DFT results

C4 K1 Tl1 (Cmmm, no. 65) by r²SCAN+rVV10 -> net magnetic moment μ 0.0 μB per atom
Ba2 N1 Na1 (P-3m1, no. 164) by r2SCAN -> volumetric mass density 3.54 g cm⁻³, E_hull (compound itself excluded from the hull) 4 meV atom⁻¹, atomization energy per atom 2.92 eV/atom, D(E_F) 0.57 per eV per atom